First-principles data

When a Zn atom (bonded to 4 O at 1.94 to 2.13 Å) (the higher in coupling of 2 such) in Ga-Zn-O in the amorphous phase (Ga:Zn at. ratio 1:5) (sample 3, generated by quenching, no defect introduced) is calculated with LAK on r2SCAN geometries (remark: such values missed their lab check; a learned potential made the glass), the ⁶⁷Zn quadrupolar coupling constant C_Q is 39.9 MHz. When a Zn atom (bonded to 3 O and 1 H; to 4 O without the defect; 1.68 Å from the defect) at an O vacancy with one H 4.0 Å away (charge -1; as H on metal; the missing O was bonded to 4 Zn; the metals nearest to the vacant site are In at 1.9 Å, Zn at 2.0 Å, Zn at 2.0 Å, Zn at 2.0 Å and In at 3.2 Å) in In-Zn-O in the amorphous phase (In:Zn at. ratio 1:5) is calculated with HSE06 on r2SCAN geometries (remark: such values missed their lab check; a learned potential made the glass; it may ionize in a larger cell; metals trap two of the electrons, and in HSE06 such forms are almost never as stable as charge +1), the ⁶⁷Zn quadrupolar coupling constant C_Q is 13.6 MHz.